When Ga<sub>3</sub>NAs<sub>2</sub> (#156) (+2.4% (10-10) biaxial strain) is calculated with DFT-PBEsol (remark: without LO-TO splitting), the highest phonon wavenumber at q = 0 (without LO–TO splitting) is 543 cm⁻¹.
We ran PET-OMat-S (machine-learned potential) on BeCd<sub>2</sub>S<sub>3</sub> (#156) and found that its heat of formation is -0.65 eV per atom.
We ran DFT-PBEsol on AlInS2 (R-3m) and found that its electronic DOS in a window of about ±0.2 eV centered on the Fermi energy is 0.096 states/eV per atom, its VRH shear modulus G is 25.47 GPa, its isotropic Young's modulus in the Voigt–Reuss–Hill (VRH) scheme is 67.34 GPa, its stiffness matrix element C11 is 118.6 GPa, its stiffness matrix element C12 is 36.88 GPa and its stiffness matrix element C13 is 34.11 GPa.
We ran DFT-PBEsol on hafnia (#137) and found that its K<sub>0</sub> is 207 GPa. Measurements on HfO2 (PbCl2 type, Pnma) find a bulk modulus of 340 GPa.